Simulation summary

Compound & Space group & Functional & Result \\
\hline
α-AgGaO2 & R-3m & r²SCAN & lattice thermal conductivity along the a axis at 300 K from the Boltzmann transport equation with r2SCAN 20.37 W/m-K; b-axis lattice thermal conductivity at 300 K from the Boltzmann transport equation with r2SCAN 20.37 W/m-K; c-axis lattice thermal conductivity at 300 K from the Boltzmann transport equation with r2SCAN 28.86 W/m-K; phonon mean free path at which the normalized cumulative κ$_{L}$ reaches 0.5 (BTE with r2SCAN, T = 300 K) 42.4 nm; average lattice thermal conductivity κ$_{L}$ at 300 K without isotope scattering (Boltzmann transport equation, r2SCAN) 23.51 W/m-K; relative weight of four-phonon processes in the scattering of heat-conducting phonons at 300 K (r2SCAN Boltzmann transport) 13.7 % \\
rhombohedral O3 Pt1 Zn1 & R3c & r²SCAN & density ρ 9.66 g/cc; energy above the convex hull of competing phases 62 meV/atom; atomisation energy per atom 4.09 eV/atom \\
L11 PtCu & R-3m & r2SCAN+rVV10 & formation enthalpy -0.18 eV/atom \\
K2ZnO2 & Ibam & HSE & calculated band gap 3.71 eV \\